Compound; Symmetry; Method; Average linear thermal expansion coefficient at room temperature (machine-learning potential) [10⁻⁶/K]; Average linear CTE (300–1000 K, MLIP) [10⁻⁶/K]; Grüneisen parameter γ at room temperature (MLIP); Linear thermal expansion coefficient along the a axis at room temperature from a machine-learning potential [10⁻⁶/K]; Coefficient of thermal expansion in the b direction at room temperature calculated with a machine learning interatomic potential [10⁻⁶/K]; Thermal expansion coefficient along the c axis at room temperature from a machine-learned potential [10⁻⁶/K]
YZrSb; I4/mmm; PET-OMat, quasi-harmonic to first order (on a structure that the potential relaxed and DFT didn't); 11.0; 11.3; 1.65; 12.2; 12.2; 8.8